Calculated properties

| compound | system | theory | remark | result |
|---|---|---|---|---|
| the gas-phase dissociation Si(nPr)F2⁺ → SiF2⁺ + nPr | - | ωB97M-V//ωB97X-D3(BJ) | not checked against measurements | dissociation energy at 0 K 5.24 eV |
| α-cristobalite SiO$_{2}$(101) surface with 4.9 single silanol groups per nm² | O atom (in Cl3GaHHfO2; bonded to Ga and Hf) of the adsorbed product of the step Ga-O-H* + HfCl4 → Ga-O-HfCl3* + HCl (earlier: GaMe3 binds at O-H and loses Me as CH4, then H2O replaces the grafted group's Me with OH, releasing CH4 (twice)), coverage 0.61 per nm² | r2SCAN+rVV10 | the product may have lower forms | bond length O-Ga 1.79 Å; bond length O-Hf 1.88 Å; height above the adsorbate-free surface's top heavy atom 1.5 Å |